Simulation summary

C6H12S2 (space group P-1, triclinic), at a pressure of 1 GPa by rVV10 => computed Eg^dir 2.079 eV
chalcopyrite silver aluminum diselenide, -0.8% uniaxial strain parallel to [110] by HSE06 hybrid DFT => computed Eg^dir 2.359 eV, median ħω of optical transitions 6.626 eV, strain energy per atom 0.302 meV/atom, uniaxial normal stress (compression negative) -0.455 GPa; vs measured: unstrained AgAlSe2 (chalcopyrite, I-42d): band gap 2.55 eV
H8N2ClF (space group F-43m, cubic) by DFT-LDA => computed Eg^dir 5.110 eV
Y2ScGaO6 (space group R-3, rhombohedral), lattice fixed to that of Y2ScAlO6 by DFT-LDA => computed Eg^dir 4.535 eV